DFT results

- SrCuMnSe3 [P21/m]: r2SCAN (remark: without LO-TO splitting) highest phonon wavenumber at q = 0 (without LO–TO splitting) 219 cm^-1
- Ta$_2$W$_3$ [#123]: r2SCAN density of states N(E) averaged over approximately E$_F$ ± 0.4 eV 0.581 states/eV per atom
- (100) ZrAu$_3$ surface [#59], 4.8 Å thin film: mBEEF vacuum work function 4.67 eV
- Sr$_2$AuCu$_3$Sn$_4$ [#21], point defect Ca$_\text{Sr}$, substituted fraction x = 1/6: r2SCAN unit-cell parameter a 6.447 Å, b-axis length 6.447 Å, unit-cell parameter c 10.89 Å, average bond length at the dopant site (16 nearest neighbors) 3.492 Å, ΔV$_{atom}$/V$_{atom}$ -0.746 %
- LaY$_4$Al$_5$ [#123], neutral point defect Y$_\text{Al}$ (14-fold site), 40-atom supercell, referenced to the pure elements: r2SCAN formation enthalpy 1.59 eV
- HfVO$_4$, (001)-cut slab, approximately 10 Å in thickness, {110}-oriented in the parent tetragonal frame, selenium in place of the outermost oxygen: PBEsol (remark: doubtful) vacuum work function 5.81 eV
- La$_2$MoO$_6$ [#14], vanadium at the Mo position, substituted fraction x = 1/4: r2SCAN substitution energy 0.78 eV
- (100) Cs$_2$MgI$_4$ surface [#139], 5.8 Å thin film: MACE-MPA-0 (machine-learned potential) E$_{surf}$ 0.08 J/m2